First-principles data

A surface Pd atom (bonded to 9 Pd, and to O of the adsorbate; 0.1 Å above the adsorbate-free surface's top heavy atom) beside intact adsorbed EtOH on clean (111) surface of palladium (adsorbate coverage of 0.95 per nm²) was studied in r2SCAN on r2SCAN+rVV10 geometries, where its net Bader charge of the palladium atom in the ground state equals 0.10 e and its q_Bader(Pd) with the core hole (hole charge included) equals 0.26 e.